Simulation summary

HfS₂ in Fd3̄m by rVV10 → frequency of the lowest Γ-point optical mode (negative values denote imaginary frequencies) 45.56 cm^-1, directionally averaged lattice thermal conductivity κL at 300 K 3.979 W/(m·K), average lattice thermal conductivity of the isotopically pure crystal at 300 K 3.991 W/(m·K)
AsSeCl in C2/m, at 2 gigapascals by DFT-LDA → frequency of the lowest Γ-point optical mode (negative values denote imaginary frequencies) 73.89 cm^-1
Cu3Au-type InPt₃ by optB88-vdW → frequency of the lowest Γ-point optical mode (negative values denote imaginary frequencies) 93.01 cm^-1
NiCoLaP₂ in I4̄m2 by r2SCAN meta-GGA → frequency of the lowest Γ-point optical mode (negative values denote imaginary frequencies) 114.8 cm^-1